Calculated properties

We ran r2SCAN meta-GGA on Cr₄MnS₈V (Pm) and found that its formation energy per atom is -1.08 eV atom⁻¹.

We ran r2SCAN meta-GGA on I₄La₁₀Tl₃ (P31m) and found that its formation energy per atom is -0.78 eV atom⁻¹.

When BCaRh₃Si (P6̄m2) is calculated with r2SCAN meta-GGA, the formation energy per atom is -0.74 eV atom⁻¹.

We ran r²SCAN+rVV10 on LuS₄Sn₂Tl (R3m) (non-spin-polarized) and found that its formation energy per atom is -1.04 eV atom⁻¹.

When Ca6N3IBr2 (P-3m1) is calculated with r²SCANh, the formation energy per atom is -1.55 eV atom⁻¹.

When Y2ZrO2S2 (P63/mmc) is calculated with r2SCAN meta-GGA, the formation energy per atom is -2.99 eV atom⁻¹.

We ran r2SCAN meta-GGA on BaCdOS (Pnma) and found that its formation energy per atom is -1.87 eV atom⁻¹.

We ran r2SCAN meta-GGA on Gd₃NTl (Pm3̄m) and found that its formation energy per atom is -1.01 eV atom⁻¹.

We ran r²SCAN+rVV10 on RbHSe·H₂O (Cmc2₁) and found that its formation energy per atom is -0.93 eV atom⁻¹.

We ran r2SCAN meta-GGA on AgClF (Cmmm) and found that its formation energy per atom is -0.89 eV atom⁻¹.

We ran DFT (PBEsol) on C₂N₂PtZn (Cmcm) and found that its formation energy per atom is 0.18 eV atom⁻¹.

We ran r2SCAN meta-GGA on AsCuHfSi (P4/nmm) and found that its formation energy per atom is -0.59 eV atom⁻¹.

When CoCrFeGe (I4̄m2) is calculated with r2SCAN meta-GGA, the formation energy per atom is 0.05 eV atom⁻¹.

We ran r2SCAN meta-GGA on B₂FLi₃O₄ (Amm2) and found that its formation energy per atom is -2.63 eV atom⁻¹.

When As₂In₃NaTe₂ (Pmc2₁) is calculated with r²SCAN+rVV10, the formation energy per atom is -0.51 eV atom⁻¹.

When I₃KMn (Pnma) is calculated with DFT (PBE), the formation energy per atom is -0.84 eV atom⁻¹.

When Ra2SrUO6 (R-3) is calculated with r2SCAN meta-GGA, the formation energy per atom is -3.28 eV atom⁻¹.

We ran r2SCAN meta-GGA on Be₂LaRh₂ (I4/mmm) and found that its formation energy per atom is -0.54 eV atom⁻¹.

We ran r2SCAN meta-GGA on NaMn2PO (P4mm) and found that its formation energy per atom is -1.08 eV atom⁻¹.

When CeN₄Ti₂ (Cmcm) is calculated with DFT (PBE), the formation energy per atom is -1.38 eV atom⁻¹.

We ran DFT (PBE) on wurtzite magnesium telluride (P6₃mc) and found that its formation energy per atom is -0.88 eV atom⁻¹. In experiments on it, the formation enthalpy is -208 kJ/mol (wurtzite (B4), 298 K).

When F₈O₅S₄ (P1) is calculated with PBE+D3, the formation energy per atom is -1.49 eV atom⁻¹.

When UPtIn (P-62m) is calculated with r2SCAN meta-GGA, the formation energy per atom is -0.75 eV atom⁻¹.

We ran r2SCAN meta-GGA on Na2CdSn (P63/mmc) and found that its formation energy per atom is -0.28 eV atom⁻¹.

We ran r2SCAN meta-GGA on Ag₇F₁₅Zr (R3m) and found that its formation energy per atom is -1.88 eV atom⁻¹.

We ran DFT (PBE) on Co₄NiPt (P6̄) and found that its formation energy per atom is -0.05 eV atom⁻¹.

We ran r²SCAN+rVV10 on FeOF (iron(III) oxyfluoride) (Pmmn) and found that its formation energy per atom is -2.06 eV atom⁻¹.

We ran DFT (PBE) on CsPaO3 (Pm-3m) and found that its formation energy per atom is -3.04 eV atom⁻¹.

We ran r2SCAN meta-GGA on BeMg₃Si₂Y₃ (P6̄2m) and found that its formation energy per atom is -0.47 eV atom⁻¹.

We ran r2SCAN meta-GGA on B₄Hf₃O₁₂ (I432) and found that its formation energy per atom is -2.66 eV atom⁻¹.

We ran r2SCAN meta-GGA on Tl2MgPdF6 (I4/mmm) and found that its formation energy per atom is -2.33 eV atom⁻¹.

We ran r²SCAN+rVV10 on F₂ILiPb (P4mm) and found that its formation energy per atom is -2.18 eV atom⁻¹.